Computed values

DFT-r2SCAN gives an In atom (bonded to 4 O; to 5 O without the defect; 2.74 Å from the defect) at an O vacancy (charge 0; the missing O was bonded to 2 In, 1 Ga and 1 Zn; nearest metals In at 1.8 Å, Zn at 1.9 Å, Ga at 2.2 Å, In at 2.7 Å and Zn at 3.2 Å) in amorphous-phase InGaZnO4 (remark: such values missed their lab check, which had only other elements; a learned potential made the glass; the sign means little, as η is near 1) a ¹¹⁵In nuclear quadrupole coupling constant (C_Q) of 259 MHz and an electric field gradient asymmetry parameter of 0.90.